With harmonic transition-state theory on optB88-vdW//rev-vdW-DF2, we obtain for SiF4* → SiF3* + F* on Mo(110) (remark: the same calculation in rev-vdW-DF2 missed its lab check on barriers; the saddle is mainly another motion than the bond's breaking) a log10 of the forward rate coefficient in s⁻¹ at 200 °C of 10.1, a log10 of the forward rate coefficient in s⁻¹ at 300 °C of 10.4, a log10 of the forward rate coefficient in s⁻¹ at 400 °C of 10.7, a base-10 logarithm of the per-site reverse rate constant in s⁻¹ at 300 °C and unit coverages of 2.8 and a reactive sticking coefficient at 300 °C (log10) of -2.0.
Calculations on CN* ⟶ C* + N* on NbSi2(10-12) with Si termination with harmonic transition-state theory on optB88-vdW//rev-vdW-DF2 (remark: the same calculation in rev-vdW-DF2 missed its lab check on barriers; the surface itself rearranges; a much lower path may exist) yield a log10 of the forward rate coefficient in s⁻¹ at 200 °C of -1.0, a log10 of the forward rate coefficient in s⁻¹ at 300 °C of 1.4, a log10 of the forward rate coefficient in s⁻¹ at 400 °C of 3.2 and a base-10 logarithm of the per-site reverse rate constant in s⁻¹ at 300 °C and unit coverages of -4.0.
With harmonic transition-state theory on optB88-vdW//rev-vdW-DF2, we obtain for the reaction Rh(acac)(CO)2* → Rh(acac)(CO)* + CO* on Al/Rh-terminated RhAl(110) (acac: acetylacetonate) (remark: the same calculation in rev-vdW-DF2 missed its lab check on barriers) a log10 of the forward rate coefficient in s⁻¹ at 200 °C of 9.2, a log10 of the forward rate coefficient in s⁻¹ at 300 °C of 10.1, a log10 of the forward rate coefficient in s⁻¹ at 400 °C of 10.7, a base-10 logarithm of the per-site reverse rate constant in s⁻¹ at 300 °C and unit coverages of 2.2 and a reactive sticking coefficient at 300 °C (log10) of 0.0.
With harmonic transition-state theory on optB88-vdW//rev-vdW-DF2, we obtain for (CH3)3CNH(a) → CH3C(CH3)NH(a) + CH3(a), TiN(100), N/Ti termination (remark: the same calculation in rev-vdW-DF2 missed its lab check on barriers) a log10 of the forward rate coefficient in s⁻¹ at 200 °C of -2.7, a log10 of the forward rate coefficient in s⁻¹ at 300 °C of 0.1, a log10 of the forward rate coefficient in s⁻¹ at 400 °C of 2.0 and a base-10 logarithm of the per-site reverse rate constant in s⁻¹ at 300 °C and unit coverages of 3.3.
Calculations on the reaction Al(dmap)* → Al* + dmap* on Cu(111) (dmap: 1-dimethylamino-2-propoxide) with harmonic transition-state theory on r2SCAN+rVV10//rev-vdW-DF2 (remark: the same calculation in rev-vdW-DF2 missed its lab check on barriers; the saddle has no imaginary mode on a rigid slab; DFT didn't follow the whole path) yield a log10 of the forward rate coefficient in s⁻¹ at 200 °C of -8.8, a log10 of the forward rate coefficient in s⁻¹ at 300 °C of -5.1, a log10 of the forward rate coefficient in s⁻¹ at 400 °C of -2.6 and a base-10 logarithm of the per-site reverse rate constant in s⁻¹ at 300 °C and unit coverages of 9.1.
With harmonic transition-state theory on optB88-vdW//rev-vdW-DF2, we obtain for dissociation of adsorbed H2 into 2 adsorbed H atoms on Rh(111) at a H precoverage of 13.9 nm⁻² (slab cell with a surface area of 1.01 nm²) (remark: the same calculation in rev-vdW-DF2 missed its lab check on clean surfaces' barriers; the saddle is mainly another motion than the bond's breaking) a log10 of the forward rate coefficient in s⁻¹ at 200 °C of 12.7, a log10 of the forward rate coefficient in s⁻¹ at 300 °C of 12.7, a log10 of the forward rate coefficient in s⁻¹ at 400 °C of 12.7, a base-10 logarithm of the per-site reverse rate constant in s⁻¹ at 300 °C and unit coverages of 7.4 and a log10(sr) at 300 °C, with sr the reactive sticking coefficient without blocking by the layer of -0.9.
With harmonic transition-state theory on rev-vdW-DF2, we obtain for the bond scission of adsorbed AlH(CH3)2F that gives AlH(CH3)F* and CH3* on the Al-terminated (110) surface of Al3Ti (remark: this method missed its lab check on barriers) a log10 of the forward rate coefficient in s⁻¹ at 200 °C of 8.8, a log10 of the forward rate coefficient in s⁻¹ at 300 °C of 9.2, a log10 of the forward rate coefficient in s⁻¹ at 400 °C of 9.5 and a base-10 logarithm of the per-site reverse rate constant in s⁻¹ at 300 °C and unit coverages of 8.7.
With harmonic transition-state theory on optB88-vdW//rev-vdW-DF2, we obtain for Ru(C2H5)* → Ru(C2H4)* + H* on Ru(10-11) (remark: the same calculation in rev-vdW-DF2 missed its lab check on barriers; the barrier may be too low, as DFT didn't follow the whole path) a log10 of the forward rate coefficient in s⁻¹ at 200 °C of 9.3, a log10 of the forward rate coefficient in s⁻¹ at 300 °C of 9.9, a log10 of the forward rate coefficient in s⁻¹ at 400 °C of 10.2 and a base-10 logarithm of the per-site reverse rate constant in s⁻¹ at 300 °C and unit coverages of 7.5.
With harmonic transition-state theory on RPBE//rev-vdW-DF2, we obtain for CH3CH2NHCH3* → CH3NHCH2CH2* + H* on Ni(111) a log10 of the forward rate coefficient in s⁻¹ at 200 °C of 3.6, a log10 of the forward rate coefficient in s⁻¹ at 300 °C of 5.2, a log10 of the forward rate coefficient in s⁻¹ at 400 °C of 6.3, a base-10 logarithm of the per-site reverse rate constant in s⁻¹ at 300 °C and unit coverages of 7.9 and a reactive sticking coefficient at 300 °C (log10) of -11.6.
Calculations on the elementary step HCl* + O* → OH* + Cl* on Mo5Si3(110) with Si termination with harmonic transition-state theory on r2SCAN+rVV10//rev-vdW-DF2 (remark: the same calculation in rev-vdW-DF2 missed its lab check on barriers) yield a log10 of the forward rate coefficient in s⁻¹ per surface site at 200 °C, for unit coverages of the reactants of 10.9, a log10 of the forward rate coefficient in s⁻¹ per surface site at 300 °C, for unit coverages of the reactants of 11.0, a log10 of the forward rate coefficient in s⁻¹ per surface site at 400 °C, for unit coverages of the reactants of 11.0 and a base-10 logarithm of the per-site reverse rate constant in s⁻¹ at 300 °C and unit coverages of 2.1.
Calculations on CCN(a) → C2(a) + N(a) on the Si-terminated (111) face of CoSi2 with harmonic transition-state theory on rev-vdW-DF2 (remark: this method missed its lab check on barriers; the surface itself rearranges) yield a log10 of the forward rate coefficient in s⁻¹ at 200 °C of 0.7, a log10 of the forward rate coefficient in s⁻¹ at 300 °C of 2.8, a log10 of the forward rate coefficient in s⁻¹ at 400 °C of 4.3 and a base-10 logarithm of the per-site reverse rate constant in s⁻¹ at 300 °C and unit coverages of 9.5.
Calculations on the reaction ScCl* + H* → Sc* + HCl* on Al/Sc-terminated Al3Sc(111) with harmonic transition-state theory on rev-vdW-DF2 (remark: this method missed its lab check on barriers; no saddle, and the path may rise further) yield a log10 of the forward rate coefficient in s⁻¹ per surface site at 200 °C, for unit coverages of the reactants of -16.6, a log10 of the forward rate coefficient in s⁻¹ per surface site at 300 °C, for unit coverages of the reactants of -11.2, a log10 of the forward rate coefficient in s⁻¹ per surface site at 400 °C, for unit coverages of the reactants of -7.3 and a base-10 logarithm of the per-site reverse rate constant in s⁻¹ at 300 °C and unit coverages of 11.7.
With harmonic transition-state theory on r2SCAN+rVV10//rev-vdW-DF2, we obtain for the dissociation of adsorbed cyclo[CH(SiI2)CHCHCHCH] into adsorbed Cp and SiI2 on the Si-terminated (10-11) surface of hexagonal MoSi2 (remark: the same calculation in rev-vdW-DF2 missed its lab check on barriers; the surface itself rearranges) a log10 of the forward rate coefficient in s⁻¹ at 200 °C of 3.5, a log10 of the forward rate coefficient in s⁻¹ at 300 °C of 5.3, a log10 of the forward rate coefficient in s⁻¹ at 400 °C of 6.6 and a base-10 logarithm of the per-site reverse rate constant in s⁻¹ at 300 °C and unit coverages of 4.4.
Calculations on CH3CHCH* → CH3CCH* + H* on Ni/Si-terminated NiSi(111) with harmonic transition-state theory on r2SCAN+rVV10//rev-vdW-DF2 (remark: the same calculation in rev-vdW-DF2 missed its lab check on barriers) yield a log10 of the forward rate coefficient in s⁻¹ at 200 °C of -0.1, a log10 of the forward rate coefficient in s⁻¹ at 300 °C of 2.2, a log10 of the forward rate coefficient in s⁻¹ at 400 °C of 3.9 and a base-10 logarithm of the per-site reverse rate constant in s⁻¹ at 300 °C and unit coverages of 1.1.
With harmonic transition-state theory on RPBE//rev-vdW-DF2, we obtain for the reaction Ti(CH3CH(CH3)O)2* → Ti(CH3CH(CH3)O)(CH3C(CH3)O)* + H* on Si-terminated C54-TiSi2(111) (remark: the barrier may be too low, as DFT didn't follow the whole path) a log10 of the forward rate coefficient in s⁻¹ at 200 °C of 1.3, a log10 of the forward rate coefficient in s⁻¹ at 300 °C of 3.4, a log10 of the forward rate coefficient in s⁻¹ at 400 °C of 5.0 and a base-10 logarithm of the per-site reverse rate constant in s⁻¹ at 300 °C and unit coverages of 6.2.
Calculations on the bond scission of adsorbed SiClN(CH3)2 that gives N(CH3)2* and SiCl* on the Si-terminated (10-12) surface of TaSi2 with harmonic transition-state theory on optB88-vdW//rev-vdW-DF2 (remark: the same calculation in rev-vdW-DF2 missed its lab check on barriers) yield a log10 of the forward rate coefficient in s⁻¹ at 200 °C of 9.1, a log10 of the forward rate coefficient in s⁻¹ at 300 °C of 9.8, a log10 of the forward rate coefficient in s⁻¹ at 400 °C of 10.3 and a base-10 logarithm of the per-site reverse rate constant in s⁻¹ at 300 °C and unit coverages of 7.9.
With harmonic transition-state theory on optB88-vdW//rev-vdW-DF2, we obtain for Mo(NH2)I2_ads → MoI2_ads + NH2_ads on Mo2N(001) (β phase, Mo/N surface termination) (remark: the same calculation in rev-vdW-DF2 missed its lab check on barriers; the program warned about an electronic state; the barrier may be far too high, as the path may not begin at the reactant's lowest pose) a log10 of the forward rate coefficient in s⁻¹ at 200 °C of 4.3, a log10 of the forward rate coefficient in s⁻¹ at 300 °C of 5.9, a log10 of the forward rate coefficient in s⁻¹ at 400 °C of 7.0 and a base-10 logarithm of the per-site reverse rate constant in s⁻¹ at 300 °C and unit coverages of 9.0.
Calculations on the reaction Cu(iPr-amd)* → Cu* + iPr-amd* on Al-terminated θ-CuAl2(001) precovered with 21.9 Cu per nm² (1.83 nm² cell, iPr-amd: N,N'-diisopropylacetamidinate) with harmonic transition-state theory on optB88-vdW//rev-vdW-DF2 (remark: the same calculation in rev-vdW-DF2 missed its lab check on clean surfaces' barriers; the surface itself rearranges; the layer rearranges into a lower form than its reference; the saddle has no imaginary mode on a rigid slab; counts from the reactant's rearranged layer; the layer is metastable; may be too fast, as any rise to the separated fragments isn't counted) yield a log10 of the forward rate coefficient in s⁻¹ at 200 °C of 10.7, a log10 of the forward rate coefficient in s⁻¹ at 300 °C of 11.0 and a log10 of the forward rate coefficient in s⁻¹ at 400 °C of 11.2.
Calculations on the reaction Ir(EtCp)* + O* → Ir* + cyclo[C(CH2CH3)(O)CHCHCHCH]* on Ir(211) with harmonic transition-state theory on RPBE//rev-vdW-DF2 (remark: the saddle is only one stage's, and another may be higher; DFT didn't follow the whole path) yield a log10 of the forward rate coefficient in s⁻¹ per surface site at 200 °C, for unit coverages of the reactants of -22.5, a log10 of the forward rate coefficient in s⁻¹ per surface site at 300 °C, for unit coverages of the reactants of -16.5, a log10 of the forward rate coefficient in s⁻¹ per surface site at 400 °C, for unit coverages of the reactants of -12.3 and a base-10 logarithm of the per-site reverse rate constant in s⁻¹ at 300 °C and unit coverages of -7.9.
With harmonic transition-state theory on RPBE//rev-vdW-DF2, we obtain for the reaction CH3CNCH3* → CH3NCCH2* + H* on Si-terminated IrSi(011) (axes b < a < c) a log10 of the forward rate coefficient in s⁻¹ at 200 °C of -0.3, a log10 of the forward rate coefficient in s⁻¹ at 300 °C of 1.9, a log10 of the forward rate coefficient in s⁻¹ at 400 °C of 3.5 and a base-10 logarithm of the per-site reverse rate constant in s⁻¹ at 300 °C and unit coverages of 5.5.
Calculations on the bond scission of adsorbed SiI3N(CH3)2 that gives N(CH3)2* and SiI3* on the Si-terminated (110) surface of Mo3Si with harmonic transition-state theory on RPBE//rev-vdW-DF2 (remark: an adsorbate has partly split; the reactant is unbound in this method, so this means little) yield a log10 of the forward rate coefficient in s⁻¹ at 200 °C of 10.8, a log10 of the forward rate coefficient in s⁻¹ at 300 °C of 11.2 and a log10 of the forward rate coefficient in s⁻¹ at 400 °C of 11.5.
With harmonic transition-state theory on RPBE//rev-vdW-DF2, we obtain for the reaction Al(CH3CH(CH2)CH3)3Cl* + CoCl* → Al(CH3CH(CH2)CH3)2Cl* + Co(CH3CH(CH2)CH3)Cl* on Al/Co-terminated CoAl(110) (remark: the program warned about an electronic state; may include the slab's own magnetism; further bonds break past the saddle) a log10 of the forward rate coefficient in s⁻¹ per surface site at 200 °C, for unit coverages of the reactants of 4.3, a log10 of the forward rate coefficient in s⁻¹ per surface site at 300 °C, for unit coverages of the reactants of 5.7, a log10 of the forward rate coefficient in s⁻¹ per surface site at 400 °C, for unit coverages of the reactants of 6.8 and a base-10 logarithm of the per-site reverse rate constant in s⁻¹ at 300 °C and unit coverages of 4.4.
Calculations on the reaction Ta(HCl)(NH)Cl2* → Ta(NH)Cl2* + HCl* on N-terminated ε-TaN(10-11) with harmonic transition-state theory on RPBE//rev-vdW-DF2 (remark: a reactant or product has no intact minimum) yield a log10 of the forward rate coefficient in s⁻¹ at 200 °C of 4.7, a log10 of the forward rate coefficient in s⁻¹ at 300 °C of 6.1 and a log10 of the forward rate coefficient in s⁻¹ at 400 °C of 7.0.
With harmonic transition-state theory on r2SCAN+rVV10//rev-vdW-DF2, we obtain for decomposition of adsorbed CCCHCH(O)O to adsorbed CHCC and adsorbed HCOO on the W(110) surface (remark: the same calculation in rev-vdW-DF2 missed its lab check on barriers) a log10 of the forward rate coefficient in s⁻¹ at 200 °C of -0.9, a log10 of the forward rate coefficient in s⁻¹ at 300 °C of 1.7, a log10 of the forward rate coefficient in s⁻¹ at 400 °C of 3.6 and a base-10 logarithm of the per-site reverse rate constant in s⁻¹ at 300 °C and unit coverages of 0.8.
Calculations on AlH(CH3)I(a) → AlH(CH3)(a) + I(a) on the Al-terminated (110) face of Al3Ta with harmonic transition-state theory on rev-vdW-DF2 (remark: this method missed its lab check on barriers) yield a log10 of the forward rate coefficient in s⁻¹ at 200 °C of 8.4, a log10 of the forward rate coefficient in s⁻¹ at 300 °C of 9.0, a log10 of the forward rate coefficient in s⁻¹ at 400 °C of 9.5, a base-10 logarithm of the per-site reverse rate constant in s⁻¹ at 300 °C and unit coverages of 11.2 and a reactive sticking coefficient at 300 °C (log10) of 0.0.